DFT results

compound; case; functional; remark; segregation energy relative to a substitutional site in bulk NiAl (negative = favorable segregation) [eV]
Ni-substituting Al at the [001] symmetric tilt Σ5 (310) grain boundary in CsCl-type NiAl; on an Ni site 1.2 Å from the boundary plane, one antisite atom per 0.78 nm²; r2SCAN; not checked against measurements; -0.93